Computed values

hybrid DFT (HSE06) run on orthorhombic FeRuGa6 in Pmn21, No. 31 finished: atomic volume = 16.5 Å³ per atom
PET-OMAD-S (machine-learned potential) run on tetragonal WTi2Pt in P4/mmm, No. 123 finished: atomic volume = 15.2 Å³ per atom
HISS run on tetragonal Rb2PI5 in I4mm, No. 107 finished: frequency of the lowest Γ-point optical mode (negative values denote imaginary frequencies) = 12.99 cm^-1
DFT (LDA) run on trigonal In2B4As3Bi3 in P3m1, No. 156 finished: heat of formation = 0.48 eV atom⁻¹